Calculated properties

Q: What does r2SCAN give for Al2GeSe (space group I-42d) ((001) plane strained biaxially by +3%, remaining dimensions unchanged)?
A: The lowest optical phonon at the zone centre (negative if imaginary) is 99.97 cm⁻¹, the mean electronic relative permittivity is 9.491 and the long-wavelength refractive index (mean over directions) is 3.081.